DFT results

We ran r²SCAN+SOC on IrPt$_{8}$ (space group I4/mmm, No. 139) and found that its D(E) averaged from about 0.2 eV below to about 0.2 eV above E$_{F}$ is 1.585 states/eV per atom. When the Nb$_{3}$Ge$_{2}$ (100) surface (space group P4/mbm, No. 127) (3.4 Å thick film) is calculated with HSE03, the D(E) averaged from about 0.2 eV below to about 0.2 eV above E$_{F}$ is 0.741 states/eV per atom. We ran GGA-PBEsol on the Cs$_{2}$TlMnCl$_{6}$ (110) surface (space group Fm$\bar{3}$m, No. 225) (11.2 Å thick film) and found that its D(E) averaged from about 0.2 eV below to about 0.2 eV above E$_{F}$ is 0.209 states/eV per atom, its spin polarization near E$_{F}$ is 100 % and its maximum atom-resolved spin moment is 4.139 μB. When the VPtGa (110) surface (space group I4mm, No. 107) (7.8 Å thick film) is calculated with r²SCAN, the D(E) averaged from about 0.2 eV below to about 0.2 eV above E$_{F}$ is 0.797 states/eV per atom.